Computed values

Crystal & Theory & Reactant Ti-As distance to the leaving group [angstrom] & Summed Wiberg-Mayer bond order to the departing ligand & Relaxed force constant of the bond that breaks [N/m] & Total Bader charge of the departing ligand in the reactant complex [e] & Vertical electronic dissociation energy (unrelaxed fragments) [kJ/mol] \\
\hline
gas-phase reaction TiCl4(AsH3) → TiCl4 + AsH3 & PBE0-D3(BJ) & 2.856 & 0.31 & 25 & 0.12 & 50 \\